Calculated properties

crystal, space group, case, theory, remark, result
Ge₅Si₃, No. 160, "uniaxially strained by +2.4% along [112̄0], zero transverse strain", r²SCAN, -, E_strained − E_unstrained 6.390 meV/atom; uniaxial stress σ (positive in tension) 3.844 GPa
CuPd₃Fe₂, No. 123, -, WC, -, density of states within about 0.2 eV of the Fermi energy 0.699 states/eV per atom; electron spin polarization in an energy window around EF -55.26 %; largest on-site spin moment 3.018 μ_B
LaCuAuAg, R3m, -, r2SCAN+SOC, -, density of states within about 0.2 eV of the Fermi energy 0.566 states/eV per atom; mean Fermi speed 4.866 10⁵ m/s
BAs, Fm-3m, -, LDA, -, formation energy per atom 0.8 eV/atom
HgCdS₂, No. 115, at 8 GPa, M06-HF, -, calculated smallest direct gap 6.006 eV
delta′-Ti2N, I41/amd, +2% biaxial strain in the (001) plane, LDA, -, density of states within about 0.2 eV of the Fermi energy 0.452 states/eV per atom; E_strained − E_unstrained 14.82 meV/atom; average in-plane stress (σxx + σyy)/2 (tensile > 0) 9.186 GPa
Sn₅Ge₃, No. 1, -, HISS+SOC, -, density of states within about 0.2 eV of the Fermi energy 0.070 states/eV per atom
Mg₄SiGeO₈, No. 82, -, r²SCAN, doubtful, mh* (harmonic average over directions) 4.432 m₀
NbTaSrBa₃S₉, No. 156, -, GGA-PBEsol, without LO-TO splitting, maximum zone-center phonon frequency (no LO-TO splitting) 447 cm-1
LuYKF₇, No. 38, -, WC, doubtful: it includes the strain energy of another functional's geometry, formation energy per atom -3.9 eV/atom
InAu₃Sc₄, No. 166, -, HSE, -, incompressibility 101 GPa
AuCa₂Sb, No. 225, -, B3LYP, -, calculated smallest direct gap 0.925 eV
InScN₂, No. 141, -, PET-MAD-S 1.6+D3(BJ) (machine-learned potential), -, formation energy per atom -1.1 eV/atom
Hf2RuAu, Fm-3m, -, r²SCAN, without LO-TO splitting, maximum zone-center phonon frequency (no LO-TO splitting) 137 cm-1
Ga₂PSb, No. 8, -, LDA, -, atomic volume 24 Å^3/atom
BiLaSr₂O₆, No. 148, -, HISS, -, elastic constant C33 173.7 GPa; elastic constant C44 50.38 GPa; Poisson's ratio (Voigt–Reuss–Hill average) 0.301; aggregate compressional wave velocity VP 5.464 km/s; transverse elastic wave velocity in the polycrystal 2.917 km/s; θD from the mean sound velocity 386.6 K